Calculated properties

AgCu8In3 (Cm), neutral point defect V(In) (next to 3 Ag, 12 Cu and 1 In), relative to the pure elements, supercell of 36 atoms
functional: MS0
remark: doubtful: it includes the strain energy of another functional's geometry
formation energy: 1.82 eV

Ge6SSe3Te2 (P3m1)
functional: HSE06 hybrid DFT
theoretical maximum bandgap in the neighbourhood of the Fermi energy: 0.700 eV
theoretical E_gap (HOMO-LUMO): 0.700 eV

As2O3 (C2), sheet, 3 layers
functional: HSE06+D3
cleavage energy: 0.16 J/m²

CoIn2 (I4/mcm)
functional: DFT (PBEsol)
density of states within about 0.2 eV of the Fermi energy: 0.733 states/eV per atom
G_VRH: 46.84 GPa
VRH Young's modulus: 108.5 GPa
elastic stiffness c11: 135.7 GPa
elastic stiffness c12: 63.38 GPa
elastic stiffness c13: 10.78 GPa